Relaxed structures from a DFT study of N on O's site near the interface of amorphous HfO2 on amorphous InGaZn4O7

They can include metastable forms and reference structures, such as a clean host or a free molecule. Learned potentials proposed many of the starting structures, and made any amorphous part.

A periodic cell (Ga11Hf40In11NO156Zn44, charge +1, net moment 2 μB), relaxed in r2SCAN:
263
Lattice="11 0 0 0 11 0 0 0 26.5684" pbc="T T T"
O 4.451 8.537 0.116
In 2.479 2.678 0.602
O 2.933 6.393 0.633
O 10.916 7.068 0.598
O 6.807 8.974 0.923
O 9.707 9.504 0.904
Zn 7.336 7.078 1.11
Zn 0.156 10.866 1.081
O 1.895 9.931 1.155
O 1.395 4.321 1.296
O 6.137 5.532 1.305
Zn 5.813 1.714 1.434
Zn 2.863 8.307 1.403
O 5.095 10.901 1.525
In 8.004 10.522 1.671
Zn 4.402 5.977 2.005
Zn 10.113 7.922 2.218
Zn 3.261 10.937 2.173
O 10.505 1.101 2.406
O 2.63 1.787 2.448
O 5.247 3.264 2.432
O 7.564 1.384 2.525
Zn 5.55 9.058 2.54
O 8.822 4.026 2.706
Zn 6.849 4.305 2.695
O 8.405 7.165 2.74
O 4.177 7.776 2.848
Ga 9.115 2.257 2.999
Zn 1.423 5.092 3.059
Zn 0.92 1.848 3.534
O 3.396 5.38 3.598
O 0.119 6.426 3.638
O 7.02 9.873 3.598
In 3.704 3.191 3.789
O 10.237 9.111 3.923
O 3.96 10.579 4.006
In 8.988 5.676 4.112
Zn 5.793 0.245 4.323
O 1.639 3.485 4.342
O 2.158 8.361 4.533
O 7.01 4.875 4.594
Ga 3.541 7.002 4.63
Zn 8.227 8.785 4.64
Zn 10.175 10.963 4.624
O 9.812 1.911 4.716
Ga 0.392 7.889 4.754
O 1.248 0.315 5.033
O 5.036 2.08 5.004
Ga 2.7 10.034 5.168
Zn 6.374 3.367 5.534
O 8.237 7.177 5.677
O 5.017 7.387 5.666
Zn 1.012 4.702 5.829
O 10.014 4.988 5.868
O 8.88 10.359 6.043
Zn 6.484 6.151 6.084
Zn 9.534 3.119 6.222
O 2.378 6.095 6.201
O 6.005 10.859 6.333
Ga 1.146 1.388 6.572
O 0.09 7.922 6.564
Zn 4.663 1.294 6.745
Zn 5.347 8.99 6.698
O 7.721 2.438 6.797
Ga 7.695 0.5 6.903
O 0.5 3.057 6.919
O 5.323 4.522 6.888
O 3.276 9.479 6.869
O 2.824 1.123 7.325
In 9.446 6.587 7.331
Zn 10.226 9.587 7.342
Zn 3.675 5.313 7.481
Zn 1.972 7.69 7.538
O 0.036 0.371 7.653
O 7.619 5.518 7.976
O 6.33 8.353 8.304
In 6.547 3.66 8.441
Ga 2.654 10.495 8.437
O 5.187 2.022 8.49
O 7.688 0.273 8.719
Zn 0.653 3.925 8.712
O 10.691 5.607 8.732
O 9.393 8.421 8.725
O 3.453 6.927 8.819
O 1.404 9.155 8.786
O 2.612 4.182 8.896
Zn 3.303 2.383 9.207
Ga 0.225 0.967 9.398
Zn 4.624 8.377 9.403
Zn 5.741 0.549 9.594
In 6.738 6.475 9.593
O 4.176 10.27 9.574
O 2.035 0.822 9.789
O 10.669 2.638 9.797
In 7.701 9.362 9.773
O 5.338 4.922 10.043
In 10.933 8.978 10.296
Zn 8.261 1.37 10.415
O 7.35 3.134 10.418
O 10.099 10.924 10.364
In 3.285 5.552 10.455
Ga 10.287 5.948 10.466
O 6.058 8.033 10.813
O 8.431 6.149 10.877
O 6.893 0.011 11.076
O 4.059 2.13 11.051
O 0.536 7.155 11.073
Zn 5.564 3.385 11.391
In 3.328 0.023 11.522
O 8.936 8.9 11.483
Zn 8.421 4.29 11.625
O 10.423 4.581 11.72
Zn 10.767 2.649 11.756
O 1.583 9.846 11.92
O 2.299 4.646 12.104
O 3.704 6.957 12.055
Zn 2.058 8.004 12.175
Zn 9.419 10.659 12.231
O 9.076 1.629 12.287
Zn 2.735 2.71 12.396
Zn 8.314 7.415 12.54
Ga 5.176 7.983 12.515
O 4.708 9.763 12.576
Zn 6.365 10.821 12.929
O 1.02 1.859 12.964
Zn 0.573 5.475 13.064
O 5.146 4.052 13.199
O 6.538 7.075 13.398
O 3.732 0.956 13.481
O 8.185 4.141 13.556
Zn 3.473 5.134 13.673
Zn 1.044 10.902 13.69
O 6.532 1.647 13.787
O 1.392 7.149 13.78
Ga 8.262 2.309 13.854
O 9.536 6.698 13.899
O 10.204 10.004 13.869
Zn 6.497 5.134 13.967
Zn 10.743 8.155 14.323
O 7.154 9.629 14.276
O 2.958 3.229 14.387
O 10.931 4.308 14.629
Zn 4.073 10.282 14.602
Hf 4.802 2.261 14.7
O 4.5 8.242 14.758
O 2.173 9.761 14.901
Hf 1.135 2.733 14.986
O 9.294 1.557 15.179
Hf 9.279 5.276 15.349
Hf 2.562 7.739 15.43
Hf 8.732 10.384 15.354
O 3.096 5.785 15.502
Hf 6.5 7.887 15.501
O 0.962 0.896 15.597
O 7.268 5.941 15.604
O 4.766 0.721 16.052
O 5.1 3.785 16.107
O 8.447 8.403 16.123
O 8.157 3.787 16.227
O 0.621 7.983 16.164
O 7.525 0.491 16.561
O 10.23 10.055 16.615
O 1.848 3.35 16.79
Hf 1.295 10.311 16.859
O 5.406 6.586 17.031
O 5.878 9.14 17.002
O 9.807 6.071 17.14
Hf 8.734 2.098 17.233
Hf 3.415 4.647 17.196
O 2.881 8.777 17.222
Hf 6.608 4.75 17.392
Hf 10.047 8.101 17.439
Hf 5.852 0.104 17.678
O 10.247 3.526 17.929
O 1.95 0.726 18.067
Hf 4.498 7.963 18.165
O 10.165 1.069 18.312
O 7.287 2.929 18.386
O 3.013 6.257 18.421
Hf 0.927 2.341 18.496
O 4.95 4.324 18.579
O 0.296 9.418 18.65
O 7.723 5.886 18.819
O 7.55 0.367 19.041
O 8.738 8.687 18.968
O 4.764 9.885 18.993
O 2.456 3.768 19.129
O 5.058 1.492 19.216
Hf 9.677 5.095 19.159
O 0.326 6.853 19.409
Hf 9.4 10.653 19.609
O 5.604 7.409 19.835
Hf 4.214 3.199 20.114
Hf 1.877 5.613 20.116
Hf 7.669 7.543 20.206
Hf 7.309 2.047 20.361
O 8.768 3.667 20.401
O 0.194 4.406 20.368
Hf 1.077 8.733 20.352
O 0.734 1.852 20.472
O 2.446 10.256 20.632
Hf 4.39 10.974 20.585
O 9.093 1.211 20.899
O 2.712 7.508 20.868
O 9.074 6.393 20.997
O 5.942 3.446 21.109
O 10.943 10.335 21.068
O 3.384 1.639 21.33
O 6.229 0.523 21.405
O 3.398 4.777 21.361
O 8.44 9.602 21.372
Hf 10.241 2.826 21.512
Hf 4.721 7.409 21.693
Hf 1.594 0.655 21.889
O 4.799 9.45 21.904
O 6.795 7.962 22.118
O 0.059 8.067 22.097
O 1.232 5.842 22.386
O 5.805 5.89 22.599
Hf 6.734 10.011 22.605
Hf 10.071 6.289 22.745
O 7.698 2.466 22.79
O 1.181 3.075 22.789
Hf 9.991 9.911 22.884
O 10.786 1.005 23.029
Hf 6.39 4.005 23.026
O 9.996 4.238 23.034
Hf 2.575 4.391 23.226
O 1.635 9.728 23.157
Hf 1.706 7.675 23.428
O 3.729 7.43 23.451
O 4.488 3.436 23.558
N 8.184 5.336 23.551
O 9.006 8.044 23.694
O 8.309 10.756 23.721
O 2.322 0.974 23.869
Hf 7.053 7.112 24.112
O 5.746 0.64 24.209
O 6.208 8.934 24.493
Hf 7.713 1.442 24.643
Hf 4.075 1.728 24.636
Hf 0.445 2.294 24.631
O 0.066 6.84 24.589
O 2.413 5.75 24.751
Zn 9.029 4.036 24.927
O 10.739 9.773 24.896
O 2.356 3.161 25.123
O 7.019 3.45 25.124
O 9.492 2.096 25.196
O 5.613 6.044 25.223
Hf 1.844 10.346 25.179
O 2.163 8.352 25.324
O 10.915 4.18 25.527
Hf 3.922 7.076 25.497
Hf 9.87 8.134 25.728
O 3.727 10.96 25.717
O 8.166 7.043 25.89
Hf 5.59 10.127 26.111
O 1.031 1.061 26.218
Zn 5.784 4.34 26.345
Hf 1.038 5.634 26.324
O 7.168 0.51 26.439
O 4.587 2.607 26.442

A periodic cell (Ga11Hf40In11NO156Zn44, charge -1), relaxed in r2SCAN:
263
Lattice="11 0 0 0 11 0 0 0 26.5684" pbc="T T T"
O 4.365 8.608 0.149
In 2.334 2.629 0.532
O 2.926 6.479 0.62
O 10.927 7.134 0.628
O 9.667 9.563 0.912
O 6.739 9.022 0.951
Zn 0.133 10.916 1.001
Zn 7.287 7.136 1.165
O 1.451 4.365 1.304
O 6.133 5.544 1.327
Zn 5.789 1.747 1.373
Zn 2.796 8.36 1.4
O 1.809 9.97 1.375
In 7.946 10.571 1.644
O 5.078 10.947 1.588
Zn 4.382 6.036 1.963
Zn 10.108 8.004 2.208
Zn 3.243 10.982 2.201
O 10.556 1.236 2.294
O 2.607 1.832 2.433
O 7.581 1.417 2.542
O 5.313 3.249 2.475
Zn 5.494 9.128 2.547
O 8.845 4.063 2.712
Zn 6.872 4.328 2.693
O 8.404 7.238 2.8
Ga 9.145 2.283 2.949
O 4.164 7.804 2.867
Zn 1.438 5.101 3.069
Zn 0.919 1.865 3.532
O 3.413 5.399 3.59
O 7.01 9.901 3.611
In 3.706 3.204 3.736
O 0.127 6.422 3.669
O 10.246 9.127 3.939
O 3.964 10.608 4.047
In 9.013 5.69 4.117
Zn 5.801 0.29 4.308
O 1.652 3.499 4.359
Zn 8.206 8.722 4.537
O 7.037 4.889 4.609
Ga 3.569 7.025 4.606
O 2.163 8.361 4.574
O 9.845 1.907 4.678
Zn 10.163 10.961 4.655
Ga 0.395 7.897 4.763
O 1.245 0.315 5.048
O 5.021 2.1 5.012
Ga 2.7 10.041 5.181
Zn 6.366 3.378 5.512
O 8.246 7.186 5.693
O 5.021 7.39 5.688
Zn 1.02 4.703 5.835
O 10.019 4.982 5.881
Zn 6.498 6.159 6.088
O 8.886 10.377 6.068
Zn 9.54 3.106 6.193
O 2.377 6.093 6.227
O 6.004 10.868 6.344
Ga 1.155 1.381 6.582
O 0.089 7.926 6.575
Zn 4.66 1.299 6.739
Zn 5.359 9.002 6.705
O 7.729 2.441 6.787
Ga 7.691 0.503 6.912
O 0.495 3.044 6.923
O 5.342 4.531 6.894
O 3.281 9.483 6.886
O 2.83 1.128 7.347
In 9.457 6.585 7.338
Zn 10.206 9.583 7.344
Zn 3.688 5.314 7.475
Zn 1.986 7.687 7.535
O 0.069 0.346 7.673
O 7.635 5.52 7.995
O 6.337 8.357 8.321
In 6.568 3.657 8.433
O 5.205 2.021 8.487
Ga 2.661 10.486 8.451
O 7.696 0.273 8.73
Zn 0.662 3.915 8.71
O 10.7 5.596 8.737
O 9.4 8.416 8.74
O 3.476 6.92 8.83
O 1.432 9.131 8.812
O 2.622 4.17 8.892
Zn 3.317 2.373 9.204
Ga 0.239 0.954 9.413
Zn 4.637 8.373 9.43
Zn 5.751 0.553 9.603
In 6.746 6.471 9.611
O 4.191 10.268 9.582
O 2.047 0.809 9.807
O 10.679 2.626 9.798
In 7.704 9.356 9.791
O 5.354 4.908 10.042
In 10.946 8.968 10.306
Zn 8.276 1.356 10.431
O 7.37 3.122 10.413
O 10.111 10.914 10.381
In 3.303 5.539 10.452
Ga 10.295 5.934 10.471
O 6.064 8.018 10.839
O 8.444 6.137 10.886
O 4.085 2.113 11.042
O 6.903 0.003 11.086
O 0.544 7.14 11.076
Zn 5.585 3.37 11.387
In 3.346 0.004 11.532
O 8.948 8.889 11.492
Zn 8.427 4.278 11.634
O 10.431 4.564 11.718
Zn 10.771 2.634 11.761
O 1.599 9.818 11.912
O 2.306 4.624 12.08
O 3.724 6.935 12.063
Zn 2.073 7.979 12.181
O 9.086 1.609 12.302
Zn 9.434 10.641 12.257
Zn 2.748 2.688 12.38
Zn 8.335 7.405 12.558
Ga 5.187 7.963 12.574
O 4.738 9.753 12.574
O 1.035 1.825 12.935
Zn 6.396 10.799 12.95
Zn 0.573 5.461 13.072
O 5.16 4.037 13.183
O 6.575 7.045 13.409
O 3.738 0.932 13.473
O 8.188 4.113 13.553
Zn 3.484 5.114 13.646
Zn 1.065 10.863 13.691
O 6.547 1.632 13.79
O 1.418 7.118 13.778
Ga 8.281 2.285 13.886
O 9.571 6.665 13.892
O 10.229 9.964 13.877
Zn 6.501 5.107 13.992
O 7.209 9.609 14.28
O 2.964 3.204 14.357
Zn 10.771 8.118 14.364
O 10.936 4.263 14.605
Zn 4.096 10.264 14.607
Hf 4.814 2.248 14.697
O 4.548 8.216 14.716
O 2.203 9.709 14.876
Hf 1.143 2.69 14.966
O 9.334 1.527 15.189
Hf 9.292 5.239 15.346
Hf 2.606 7.704 15.435
Hf 8.781 10.341 15.393
O 3.135 5.753 15.466
Hf 6.544 7.869 15.533
O 1.005 0.847 15.565
O 7.293 5.916 15.611
O 4.784 0.7 16.037
O 5.112 3.762 16.077
O 8.489 8.366 16.146
O 8.164 3.747 16.207
O 0.675 7.905 16.173
O 7.554 0.464 16.562
O 10.302 9.982 16.618
O 1.854 3.328 16.749
Hf 1.355 10.278 16.867
O 5.433 6.597 17.022
O 5.907 9.129 17.012
O 9.828 6.026 17.112
Hf 3.426 4.623 17.175
O 2.947 8.779 17.183
Hf 8.739 2.083 17.262
Hf 6.645 4.752 17.419
Hf 10.134 8.037 17.499
Hf 5.87 0.106 17.689
O 10.25 3.497 17.938
O 1.986 0.724 18.034
Hf 4.526 7.949 18.19
O 10.178 1.019 18.283
O 7.315 2.946 18.405
O 3.014 6.254 18.353
Hf 0.941 2.33 18.475
O 4.961 4.328 18.54
O 0.419 9.367 18.64
O 7.745 5.88 18.787
O 7.553 0.384 19.041
O 8.803 8.688 18.979
O 4.759 9.896 18.973
O 2.463 3.771 19.08
O 5.114 1.498 19.199
Hf 9.674 5.109 19.162
O 0.244 6.813 19.312
Hf 9.385 10.661 19.624
O 5.647 7.431 19.856
Hf 4.237 3.218 20.11
Hf 1.868 5.615 20.077
Hf 7.705 7.623 20.303
O 0.718 1.815 20.412
Hf 7.3 2.051 20.417
O 8.786 3.672 20.424
O 0.211 4.401 20.354
Hf 1.073 8.751 20.403
O 2.439 10.262 20.648
Hf 4.394 10.98 20.576
O 2.707 7.509 20.75
O 9.087 1.198 20.917
O 9.047 6.359 21.009
O 5.958 3.497 21.089
O 10.895 10.322 21.066
O 3.376 1.658 21.18
O 3.406 4.82 21.277
O 8.371 9.54 21.345
O 6.217 0.513 21.431
Hf 10.28 2.83 21.482
Hf 4.689 7.383 21.707
Hf 1.608 0.701 21.887
O 4.785 9.441 21.874
O 10.969 7.983 22.095
O 6.764 7.922 22.186
O 1.261 5.829 22.355
O 7.676 2.467 22.744
O 1.393 2.927 22.666
O 5.621 5.896 22.69
Hf 6.661 9.983 22.679
Hf 9.931 6.095 22.811
Hf 9.978 9.868 22.902
Hf 6.436 4.07 23.05
O 10.817 1.025 23.06
O 10.255 4.033 23.111
O 1.451 9.724 23.091
Hf 2.609 4.391 23.175
O 4.422 3.421 23.427
O 3.6 7.532 23.405
Hf 1.569 7.634 23.444
O 2.623 0.833 23.709
N 8.108 5.352 23.704
O 8.967 8.061 23.735
O 8.287 10.768 23.7
O 5.715 0.542 24.202
Hf 7.059 7.048 24.17
Hf 0.332 2.494 24.521
O 6.052 8.918 24.53
Hf 7.667 1.494 24.596
Hf 4.171 1.805 24.644
O 10.997 6.788 24.607
O 2.411 5.775 24.754
Zn 9.077 4.222 24.913
O 10.697 9.799 24.901
O 2.297 3.127 25.032
O 6.55 3.224 25.006
Hf 1.831 10.438 25.037
O 9.37 2.268 25.201
O 5.541 6.087 25.313
O 2.091 8.438 25.309
Hf 3.893 7.19 25.439
O 10.928 4.223 25.657
Hf 9.844 8.161 25.739
O 3.661 0.059 25.822
O 8.128 7.185 25.99
O 0.95 1.093 26.069
Hf 5.519 10.162 26.105
Zn 5.67 4.366 26.338
O 7.086 0.584 26.448
Hf 1.061 5.699 26.353
O 4.44 2.675 26.521

A periodic cell (Ga11Hf40In11NO156Zn44, charge +3), relaxed in r2SCAN:
263
Lattice="11 0 0 0 11 0 0 0 26.5684" pbc="T T T"
O 4.462 8.409 0.094
O 2.959 6.327 0.622
O 0.009 7.136 0.611
O 9.725 9.502 0.921
In 1.451 2.513 0.953
O 6.729 8.921 1.106
Zn 0.193 10.752 1.094
O 1.995 9.94 1.19
O 6.178 5.546 1.289
Zn 7.358 7.082 1.281
Zn 2.915 8.286 1.447
O 5.156 0.012 1.542
Zn 5.86 1.841 1.511
O 1.156 4.466 1.517
In 7.993 10.477 1.673
Zn 4.425 5.919 2.006
O 10.847 1.523 2.054
Zn 3.309 0.023 2.194
O 7.793 1.45 2.226
Zn 10.181 7.897 2.249
O 2.626 1.816 2.533
O 5.368 3.289 2.647
O 8.891 4.117 2.691
Zn 6.927 4.366 2.718
Ga 9.283 2.351 2.79
Zn 5.536 9.07 2.796
O 8.444 7.264 2.858
O 4.205 7.731 2.859
Zn 1.429 5.163 3.253
O 3.412 5.386 3.616
O 0.1 6.511 3.676
O 7.059 9.986 3.654
Zn 0.953 1.836 3.767
In 3.708 3.208 3.812
O 10.286 9.189 3.923
O 4.031 10.476 3.984
In 9.034 5.706 4.172
Zn 5.782 0.28 4.423
O 9.937 1.864 4.525
O 1.689 3.515 4.46
O 2.185 8.351 4.541
O 7.08 4.886 4.631
Zn 8.251 8.777 4.628
Ga 3.562 6.986 4.66
Ga 0.407 7.953 4.794
Zn 10.174 10.939 4.765
O 1.299 0.289 5.094
O 5.014 2.043 5.055
Ga 2.753 10.006 5.178
Zn 6.365 3.359 5.482
O 5.062 7.397 5.649
O 8.271 7.196 5.709
Zn 1.038 4.694 5.943
O 10.047 4.954 5.887
Zn 9.559 3.062 6.135
Zn 6.514 6.147 6.11
O 8.884 10.338 6.096
O 2.404 6.1 6.225
O 6.006 10.833 6.39
Ga 1.19 1.355 6.648
O 0.103 7.92 6.592
O 7.763 2.401 6.712
Zn 5.359 8.968 6.738
Zn 4.684 1.288 6.803
Ga 7.694 0.486 6.929
O 0.464 2.998 6.927
O 5.332 4.498 6.858
O 3.3 9.478 6.884
O 2.854 1.12 7.397
In 9.455 6.571 7.356
Zn 10.233 9.555 7.4
Zn 3.7 5.285 7.485
Zn 1.978 7.664 7.567
O 0.053 0.329 7.674
O 7.611 5.514 7.964
O 6.343 8.328 8.329
In 6.57 3.655 8.409
O 5.226 2.023 8.516
Ga 2.658 10.462 8.462
O 7.703 0.267 8.735
Zn 0.626 3.88 8.727
O 10.694 5.573 8.734
O 3.466 6.908 8.822
O 9.399 8.378 8.751
O 1.419 9.12 8.81
O 2.592 4.152 8.861
Zn 3.301 2.364 9.203
Ga 0.214 0.928 9.423
Zn 4.627 8.362 9.421
Zn 5.742 0.54 9.62
In 6.721 6.455 9.596
O 4.186 10.254 9.582
O 2.018 0.786 9.814
O 10.646 2.598 9.805
In 7.708 9.341 9.778
O 5.318 4.9 10.006
In 10.94 8.945 10.322
Zn 8.266 1.367 10.385
O 7.352 3.126 10.391
In 3.262 5.516 10.423
O 10.085 10.873 10.36
Ga 10.275 5.923 10.463
O 6.035 8.002 10.833
O 8.418 6.127 10.864
O 4.046 2.1 11.032
O 0.547 7.107 11.06
O 6.906 10.979 11.075
Zn 5.553 3.353 11.327
O 8.925 8.864 11.49
In 3.297 10.994 11.501
Zn 8.407 4.27 11.607
O 10.403 4.557 11.719
Zn 10.761 2.635 11.76
O 1.559 9.8 11.91
O 2.262 4.595 12.053
O 3.69 6.88 12.087
Zn 2.057 7.964 12.153
Zn 9.377 10.637 12.209
O 9.07 1.609 12.25
Zn 2.716 2.679 12.383
Zn 8.267 7.384 12.52
Ga 5.144 7.955 12.523
O 4.668 9.738 12.567
Zn 6.347 10.766 12.901
O 0.996 1.843 12.986
Zn 0.569 5.449 13.041
O 5.126 4.001 13.135
O 3.667 0.947 13.438
O 6.501 7.025 13.393
O 8.175 4.114 13.544
Zn 3.493 5.153 13.542
O 6.517 1.601 13.737
Zn 1.011 10.888 13.66
Ga 8.238 2.277 13.795
O 1.349 7.139 13.756
O 10.178 9.993 13.848
Zn 6.47 5.082 13.924
O 9.509 6.68 13.866
Zn 10.709 8.144 14.267
O 7.102 9.574 14.255
O 2.945 3.233 14.405
Hf 4.784 2.219 14.618
O 10.936 4.299 14.639
Zn 4.039 10.262 14.567
O 4.464 8.226 14.726
O 2.134 9.757 14.876
Hf 1.129 2.716 14.985
O 9.263 1.519 15.124
Hf 9.271 5.272 15.308
Hf 8.686 10.327 15.307
O 3.095 5.783 15.364
Hf 2.523 7.734 15.383
Hf 6.453 7.828 15.475
O 0.919 0.893 15.626
O 7.238 5.891 15.575
O 4.734 0.685 15.985
O 5.112 3.762 15.989
O 0.587 7.976 16.136
O 8.418 8.344 16.068
O 8.193 3.778 16.212
O 7.5 0.451 16.514
O 10.171 10.031 16.598
O 1.857 3.304 16.832
Hf 1.241 10.286 16.83
Hf 3.404 4.615 16.98
O 5.342 6.545 16.977
O 5.826 9.083 16.985
Hf 8.74 2.049 17.121
O 9.781 6.03 17.141
O 2.83 8.763 17.186
Hf 6.564 4.694 17.292
Hf 10.002 8.06 17.39
Hf 5.806 0.037 17.603
O 10.267 3.474 17.951
O 1.901 0.662 18.101
Hf 4.417 7.93 18.127
O 7.21 2.796 18.239
O 2.945 6.175 18.234
O 10.094 1.026 18.306
Hf 0.888 2.275 18.531
O 4.858 4.249 18.456
O 0.205 9.424 18.648
O 7.617 5.764 18.736
O 8.66 8.613 18.872
O 7.442 0.192 18.981
O 4.679 9.865 18.958
Hf 9.508 4.989 19.1
O 5.051 1.476 19.182
O 2.278 3.743 19.295
O 0.383 6.922 19.416
Hf 9.342 10.567 19.517
O 5.567 7.373 19.788
Hf 4.161 3.231 20.029
Hf 1.898 5.692 19.955
Hf 7.199 1.909 20.157
Hf 7.589 7.532 20.155
O 8.656 3.501 20.273
Hf 1.014 8.775 20.332
Hf 4.316 0.001 20.516
O 0.562 1.934 20.542
O 2.79 7.639 20.474
O 10.939 4.631 20.64
O 2.363 10.326 20.614
O 9.037 6.373 20.749
O 8.927 1.039 20.838
O 5.878 3.267 21.118
O 10.809 10.301 21.067
O 3.314 1.693 21.218
O 3.636 5.032 21.2
O 8.221 9.321 21.262
O 6.157 0.457 21.403
Hf 9.937 2.693 21.618
Hf 4.531 7.497 21.551
O 4.713 9.431 21.85
Hf 1.57 0.738 21.872
O 10.935 8.037 22.124
Hf 10.322 5.922 22.201
O 1.422 6.03 22.18
O 6.551 7.602 22.245
Hf 6.714 9.876 22.489
O 7.452 5.077 22.551
O 8.044 2.426 22.745
O 1.453 3.244 22.925
Hf 9.969 9.905 22.929
O 10.79 1.074 22.998
Hf 6.311 3.313 23.077
O 10.026 4.147 23.148
Hf 2.742 4.659 23.059
N 8.218 5.847 23.14
O 1.666 9.737 23.082
O 3.62 7.129 23.305
Hf 1.53 7.705 23.493
O 8.232 10.842 23.497
O 4.365 3.663 23.724
O 2.315 1.059 23.878
O 8.837 8.37 23.901
O 5.847 1.542 24.015
Hf 7.117 7.35 24.4
O 10.988 6.786 24.534
O 6.137 9.14 24.455
Hf 0.577 2.348 24.589
Hf 7.86 1.37 24.73
O 2.334 5.667 24.782
O 10.854 9.707 24.812
Hf 4.034 2.016 24.998
O 7.34 3.641 24.995
Zn 9.209 4.027 24.995
O 5.642 6.094 25.064
Hf 1.956 10.407 25.089
O 9.625 2.007 25.213
O 2.276 8.376 25.259
Hf 3.864 6.982 25.448
O 3.883 0.026 25.61
O 2.354 2.99 25.691
O 10.995 4.085 25.69
Hf 9.934 8.137 25.721
O 0.916 0.858 26.125
O 8.221 7.074 26.056
O 7.267 0.223 26.257
Zn 6.051 4.438 26.25
Hf 5.552 10.034 26.306
Hf 1.061 5.609 26.431
O 5.116 2.72 26.478
